Calculated properties

- HCOOH(ads) → CHOH(ads) + O(ads) on Mo(110) at a CH$_{2}$CHCH$_{2}$ precoverage of 2.7 nm⁻², lateral cell area: 1.12 nm²: optB88-vdW//rev-vdW-DF2 (remark: the same calculation in rev-vdW-DF2 missed its lab check on clean surfaces' barriers; any barrier to entering the layer is left out) apparent activation energy relative to the gas-phase reactant -1.17 eV
- bare, unpassivated (100) MgO, surface Mg atom (bonded to 5 O, and to B of the adsorbate; level with the adsorbate-free surface's top heavy atom; one of 2 alike) beside reacted B2H6 (rearranged), coverage 0.71 × 10¹⁴ cm⁻²: r²SCAN+rVV10 (remark: other products may be lower) d$_{min}$(Mg–O) 2.01 Å, maximum Mg–O bond length 2.23 Å, length of the Mg-B bond to the adsorbed species 2.49 Å
- Zr_Ru in a-Ru$_{50}$Ti$_{50}$, mean of the per-site values: PBEsol on r²SCAN geometries (remark: not checked against measurements; a learned potential made the glass; only 2 sites gave a value; sites were chosen for an easy hop of the host's atom) binding energy with an adjacent ruthenium vacancy, positive when binding is favorable -0.08 eV
- Ir(acac)3* -> Ir(acac)2* + acac* on Ir(211), acac precoverage 1.1 per nm², 1.82 nm² cell, acac: acetylacetonate: harmonic transition-state theory on rev-vdW-DF2 (remark: this method missed its lab check on clean surfaces' barriers; DFT didn't follow the whole path; may be too fast, as any rise to the separated fragments isn't counted) log10 of the forward rate constant in s⁻¹ at 200 °C 0.3, log10 of the forward rate constant in s⁻¹ at 300 °C 2.5, log10 of the forward rate constant in s⁻¹ at 400 °C 4.1
- am-HfO$_{2}$ with a surface F concentration of 6.7 at./nm², F atom (bonded to Cl; F-Cl 1.70 Å) of intact adsorbed ClF3, coverage 0.84 × 10¹⁴ cm⁻²: r²SCAN ΔSCF on r²SCAN+rVV10 geometries (remark: its lab check passed, but had no case like this; one small patch, and a learned potential made the glass; the surface is metastable, as it has a lower form; partly dissociated, with a bond stretched by over 18%; at best metastable, as a reacted form is lower; less sure, as electrons probably drifted into a level that the hole pulls down) binding energy E$_{b}$ of the fluorine 1s level with respect to the vacuum level of the surface without adsorbates (calibrated to one measured line) 690.45 eV
- amorphous phase of In-Ga-Zn-O with 1:3:2 cation stoichiometry, O atom (neighbours Ga at 1.84 Å (which has 4 O), Zn at 1.90 Å (4 O), Zn at 1.91 Å (4 O); 3.25 Å from the defect) at an O vacancy (charge 0; the missing O was bonded to 2 In and 1 Ga; nearest metals In at 1.3 Å, In at 1.8 Å, Ga at 2.9 Å, Zn at 3.3 Å and Zn at 3.5 Å): LAK ΔSCF on r²SCAN geometries (remark: not checked against measurements; a learned potential made the glass) ΔBE(O 1s) relative to the O mean in the defect-free film -0.12 eV
- amorphous phase of In-Ga-Zn-O with 2:3:1 cation stoichiometry, O atom (of a hydroxyl; neighbours Ga at 1.96 Å (which has 5 O), Ga at 2.09 Å (5 O), In at 2.19 Å (6 O); H at 0.989 Å; 0.99 Å from the defect) at interstitial H (charge +1; as a hydroxyl; nearest metals Ga at 2.6 Å, Ga at 2.6 Å, In at 2.7 Å, Zn at 2.8 Å and Ga at 2.8 Å): HSE06 on r²SCAN geometries (remark: such values missed their lab check; a learned potential made the glass; includes a lasting rearrangement of the glass) C_Q(¹⁷O) -4.76 MHz, EFG asymmetry parameter η 0.40
- rutile magnesium fluoride, Ir$_{Mg}$ defect: DD-RSH-CAM (remark: a further charge may be stable) lowest stable charge state -4 e
- AlN(0001), with three F for every four top Al atoms, etch step *AlF + HF(g) → *AlF-F + H (on 1 N) (HF splitting its H-F bond), at a site with one Al that starts bonded to F at 1.67, N at 1.91, N at 1.93 and N at 1.93 Å, 1.00 nm² cell: RPBE//r²SCAN+rVV10 (remark: not checked against measurements; a higher saddle may lie on the way; the polar slab has an unscreened field; the saddle covers only a later part of the step) E$_{a}$ (from the adsorbed state) 1.34 eV, transition-state energy relative to the separated reactants 0.50 eV
- hexagonal lanthanum oxide (P-3m1), Al$_{La}$-N$_{O}$, charge -1, on the O site with 4 La at 2.37 to 2.45 Å, atom: O with 1 Al at 1.82 Å and 3 La at 2.52 to 2.61 Å, 1.8 Å from the defect: r²SCAN ΔSCF (remark: such values missed their lab check) O 1s core-level shift relative to the same site in the perfect crystal 0.18 eV, ΔE$_{B}$(O 1s) relative to the perfect-crystal O site average 0.31 eV, initial-state contribution to the O 1s core-level shift relative to the same site in the perfect crystal -0.08 eV, final-state term of the O 1s CLS (referenced to the equivalent site in the defect-free bulk) 0.26 eV
- Co2Si (Pnma), randomly placed Si vacancies, 6.2 per 100 lattice sites, or 19% of the Si sites, begun with parallel moments: LDA on PBEsol geometries (remark: any ferromagnetism of this host is weak, and may not be real; not fully relaxed) mean absolute local magnetic moment 0.32 μB, highest absolute value of the atom-resolved magnetic moments m$_{i}$ 1.45 μB
- amorphous In-Zn mixed oxide with a molar In-to-Zn ratio of 5:1, In atom (bonded to 6 O; 3.85 Å from the defect) at an O vacancy holding two H (charge 0; as two H on metals; the missing O was bonded to 3 In; nearest metals In at 2.0 Å, In at 2.3 Å, In at 2.5 Å, Zn at 2.9 Å and In at 3.4 Å): DFT (r2SCAN) (remark: not checked against measurements; a learned potential made the glass; with the core hole its sign may differ) initial-state In 1s core-level shift (CLS) from the mean In binding energy in the defect-free film -0.20 eV, initial-state In 1s core-level shift (CLS) from the same atom's binding energy in the pristine structure 0.18 eV